Simulation summary

| formula | symmetry | case | functional | remark | mean electron effective mass [electron masses] |
|---|---|---|---|---|---|
| Pt3NiO8 | R-3m | - | rVV10 | doubtful | 2.48 |
| CsLaSnF6 | P321 | - | vdW-DF-cx | - | 3.03 |
| AgZnPS4 | I-4 | - | GAM | doubtful | 2.21 |
| β-As2Te3 | R-3m | 2D sheet, layer count 3 | HISS+SOC | - | 0.10 |
| CdHgMg2S3Se | Amm2 | - | MS2 | - | 0.19 |
| Al2InAs3 | Cmc21 | - | DFT (r2SCAN) | - | 0.11 |
| Cu3Na3P2S8 | P1 | - | PBEsol+D3 | - | 0.33 |
| GeMg2O4 | Fd-3m | - | revTPSS | - | 0.31 |
| ClGeI3Rb2 | Immm | - | DFT (r2SCAN) | - | 0.13 |
| HfS3SeZr | C2/m | 2D sheet, layer count 3 | r2SCAN+D3(BJ) | - | 0.41 |
| Hf2S5SeSn | Cm | - | DFT (LDA) | - | 0.60 |
| PdTeO3 | P21/m | sheet, 2 layers | r2SCAN+rVV10 | - | 1.39 |
| half-Heusler GePdZr | - | - | DFT (r2SCAN) | - | 0.70 |
| NOSb | Cc | - | vdW-DF2 | - | 0.49 |
| AsKO6Se | P312 | - | MS-B86bl | - | 0.63 |
| Rb6Tl3As2P | C2 | - | vdW-DF3-opt1 | doubtful: the gap is so narrow that the bands may be inverted | 0.40 |
| AlGaIn2Mg2O8 | Cm | - | LAK | - | 0.29 |
| FGaS | Pnnm | 2D sheet, layer count 1 | r2SCAN+D3(BJ) | - | 0.36 |
| Al2As2Sr | P63/mmc | - | r2SCAN+D3(BJ)-ATM | - | 0.32 |
| CaInClBr2 | Cmcm | - | HISS | - | 1.43 |
| AlGaK4Li2P4 | I222 | - | hybrid DFT (HSE06) | - | 0.68 |
| Co2GeNb2Si | P-4m2 | - | revTPSS | - | 0.24 |
| BiMgO3 | R-3 | - | HISS+SOC | - | 0.62 |
| Cd6S9Se2TeZn6 | P31m | - | rev-vdW-DF2 | - | 0.11 |